DFT results

formula  space group  theory  result
CrRaTeO₆  C2  r²SCAN  occupation n_2p per O atom 5.0; centroid of the occupied O 2p PDOS (E_VBM = 0) -3.18 eV
Ba₂SiP₄-oP56  -  r2SCAN+rVV10  occupation n_5p per Ba atom 6.0; centroid of the occupied Ba 5p PDOS (E_VBM = 0) -13.26 eV; occupation n_3p per Si atom 2.5; occupation n_3p per P atom 4.1; centroid of the occupied P 3p PDOS (E_VBM = 0) -2.77 eV
Fe₂₅La₂P₁₂  Pbam  r²SCAN  occupation n_3p per P atom 3.8; EF-referenced center of mass of the occupied P 3p partial DOS -5.30 eV
Sn₂Au₂Ba  I4/mmm  r²SCAN  occupation n_5p per Ba atom 6.0; EF-referenced center of mass of the occupied Ba 5p partial DOS -13.69 eV; occupation n_5d per Au atom 9.7; EF-referenced center of mass of the occupied Au 5d partial DOS -4.73 eV; occupation n_5s per Sn atom 1.7; EF-referenced center of mass of the occupied Sn 5s partial DOS -7.10 eV
Ni₇MgB₃  I4₁/amd  r²SCAN  occupation n_3d per Ni atom 8.8; EF-referenced center of mass of the occupied Ni 3d partial DOS -2.25 eV; occupation n_2p per B atom 2.8; EF-referenced center of mass of the occupied B 2p partial DOS -4.85 eV
La3Ni8Rh  R-3m  r²SCAN  occupation n_4d per Rh atom 8.3; EF-referenced center of mass of the occupied Rh 4d partial DOS -2.59 eV
FeMo₄Zr₉  P6₃/mmc  r²SCAN  occupation n_4d per Zr atom 3.0; EF-referenced center of mass of the occupied Zr 4d partial DOS -1.57 eV; occupation n_4d per Mo atom 5.3; EF-referenced center of mass of the occupied Mo 4d partial DOS -2.05 eV; occupation n_3d per Fe atom 6.9; EF-referenced center of mass of the occupied Fe 3d partial DOS -1.87 eV
MoCuBa₂O₆  I4/mmm  r2SCAN+U  occupation n_2p per O atom 5.1; centroid of the occupied O 2p PDOS (E_VBM = 0) -2.14 eV
Au₅Ag₄Pd₂  C2/m  r²SCAN  occupation n_4d per Pd atom 9.5; EF-referenced center of mass of the occupied Pd 4d partial DOS -2.13 eV; occupation n_4d per Ag atom 9.9; EF-referenced center of mass of the occupied Ag 4d partial DOS -4.46 eV; occupation n_5d per Au atom 9.8; EF-referenced center of mass of the occupied Au 5d partial DOS -4.29 eV
Ga₄AuPt₃Ba₂  P4̄m2  r²SCAN  occupation n_4s per Ga atom 1.4; EF-referenced center of mass of the occupied Ga 4s partial DOS -6.33 eV; occupation n_4p per Ga atom 2.2; EF-referenced center of mass of the occupied Ga 4p partial DOS -3.21 eV
Ga₆PtLa  P4/mmm  r²SCAN  occupation n_4s per Ga atom 1.0; EF-referenced center of mass of the occupied Ga 4s partial DOS -6.92 eV; occupation n_4p per Ga atom 2.1; EF-referenced center of mass of the occupied Ga 4p partial DOS -3.71 eV
AuSb₂Xe₂F₁₂  P1̄  r2SCAN+rVV10  occupation n_5p per Xe atom 5.6; centroid of the occupied Xe 5p PDOS (E_VBM = 0) -1.62 eV; occupation n_2p per F atom 5.6; centroid of the occupied F 2p PDOS (E_VBM = 0) -3.21 eV
BiSrNaSe₃  P2₁/m  r2SCAN+rVV10  occupation n_6s per Bi atom 2.0; centroid of the occupied Bi 6s PDOS (E_VBM = 0) -9.85 eV; occupation n_6p per Bi atom 2.3; occupation n_4p per Se atom 5.0; centroid of the occupied Se 4p PDOS (E_VBM = 0) -1.41 eV
C₈H₈INO  P2₁/c  r2SCAN+rVV10  occupation n_2p per N atom 3.7; centroid of the occupied N 2p PDOS (E_VBM = 0) -6.04 eV; occupation n_5p per I atom 4.9; centroid of the occupied I 5p PDOS (E_VBM = 0) -1.69 eV
InCuTi₂  I4/mmm  r²SCAN  occupation n_3d per Ti atom 2.9; EF-referenced center of mass of the occupied Ti 3d partial DOS -1.37 eV; occupation n_3d per Cu atom 9.7; EF-referenced center of mass of the occupied Cu 3d partial DOS -3.50 eV; occupation n_5s per In atom 1.2; EF-referenced center of mass of the occupied In 5s partial DOS -6.56 eV
Mn₂CuBa₂F₁₄  C2/c  r2SCAN+U  occupation n_2p per F atom 5.6; centroid of the occupied F 2p PDOS (E_VBM = 0) -2.65 eV
Zr5Ga  Cmmm  r²SCAN  occupation n_4d per Zr atom 3.1; EF-referenced center of mass of the occupied Zr 4d partial DOS -1.44 eV; occupation n_4s per Ga atom 1.2; EF-referenced center of mass of the occupied Ga 4s partial DOS -6.70 eV; occupation n_4p per Ga atom 2.5; EF-referenced center of mass of the occupied Ga 4p partial DOS -2.27 eV
Ti₂Ge  P6₃/mmc  r²SCAN  occupation n_3d per Ti atom 3.0; EF-referenced center of mass of the occupied Ti 3d partial DOS -1.59 eV; occupation n_4s per Ge atom 1.4; EF-referenced center of mass of the occupied Ge 4s partial DOS -9.42 eV; occupation n_4p per Ge atom 3.2; EF-referenced center of mass of the occupied Ge 4p partial DOS -3.39 eV
AlCuSc  Imma  r²SCAN  occupation n_3d per Sc atom 1.9; EF-referenced center of mass of the occupied Sc 3d partial DOS -1.68 eV; occupation n_3d per Cu atom 9.7; EF-referenced center of mass of the occupied Cu 3d partial DOS -3.49 eV; occupation n_3p per Al atom 2.7; EF-referenced center of mass of the occupied Al 3p partial DOS -3.10 eV
ReAg₃Cl₇  Cm  r2SCAN+rVV10  occupation n_4d per Ag atom 9.9; centroid of the occupied Ag 4d PDOS (E_VBM = 0) -2.12 eV; occupation n_5d per Re atom 5.0; centroid of the occupied Re 5d PDOS (E_VBM = 0) -3.15 eV; occupation n_3p per Cl atom 5.4; centroid of the occupied Cl 3p PDOS (E_VBM = 0) -3.13 eV
Nb₅Ge  Cmmm  r²SCAN  occupation n_4d per Nb atom 4.2; EF-referenced center of mass of the occupied Nb 4d partial DOS -1.87 eV; occupation n_4s per Ge atom 1.3; EF-referenced center of mass of the occupied Ge 4s partial DOS -9.38 eV; occupation n_4p per Ge atom 3.0; EF-referenced center of mass of the occupied Ge 4p partial DOS -3.36 eV
YCo2GeP  I4mm  r²SCAN  occupation n_4d per Y atom 2.2; EF-referenced center of mass of the occupied Y 4d partial DOS -3.11 eV; occupation n_3d per Co atom 8.0; EF-referenced center of mass of the occupied Co 3d partial DOS -1.99 eV; occupation n_4s per Ge atom 1.4; EF-referenced center of mass of the occupied Ge 4s partial DOS -9.46 eV
Sc8P3Se4  C2/m  r²SCAN  occupation n_3d per Sc atom 1.9; EF-referenced center of mass of the occupied Sc 3d partial DOS -2.94 eV; occupation n_3p per P atom 4.1; EF-referenced center of mass of the occupied P 3p partial DOS -3.44 eV; occupation n_4p per Se atom 4.7; EF-referenced center of mass of the occupied Se 4p partial DOS -5.06 eV
C28H24CoN18  P-1  r2SCAN+rVV10  occupation n_1s per H atom 0.7; centroid of the occupied H 1s PDOS (E_VBM = 0) -6.95 eV